When a Zn atom (neighbours O at 1.89 and 1.92 Å; nearest metal Zn at 2.45 Å; 2.24 Å from the defect) with the most spin in its sphere at an O vacancy holding one H (charge 0; as H on metal; the missing O was bonded to 1 In and 2 Zn; nearest metals Zn at 1.5 Å, Zn at 2.2 Å, In at 2.3 Å, Ga at 3.0 Å and Zn at 3.4 Å) in a-InGaZnO₄ (low density, 5.53 g/cc) is calculated with HSE06 on r²SCAN geometries (remark: not checked against measurements; a learned potential made the glass; it may ionize in a larger cell; the isotropic part lacks core polarization; this form is never the stable one in HSE06), the zinc-67 isotropic hyperfine constant is 462 MHz, the smallest-magnitude principal value of the ⁶⁷Zn hyperfine tensor is 450 MHz, the principal value of A(⁶⁷Zn) with the second-largest magnitude is 453 MHz and the largest-magnitude principal value of the ⁶⁷Zn hyperfine tensor is 483 MHz.